According to HSE, Sr2PbSn3O9 (P4/mmm) (external pressure of 4.5 GPa) has a calculated smallest direct gap of 4.344 eV.
At the GGA-PBE level, Ga2Si2O7 (Fd-3m) (external pressure of 6 GPa) shows a calculated smallest direct gap of 2.372 eV.
According to GW (G0W0 from PBE), antifluorite K2S has a calculated smallest direct gap of 4.244 eV.
At the HSE06@PBE level, Ga5AlP6 (P3m1) shows a calculated smallest direct gap of 2.562 eV.